At the DFT (PBEsol) level, tetragonal Mg2Zr2Cd in I4/mmm, No. 139 (fixed Mg2Zr2Zn cell) (remark: without LO-TO splitting) shows a highest zone-center phonon of 296 cm⁻¹.
At the r2SCAN+D3(BJ) level, monoclinic Hf2SnS4Se2 in Cm, No. 8 (remark: without LO-TO splitting) shows a highest zone-center phonon of 322 cm⁻¹.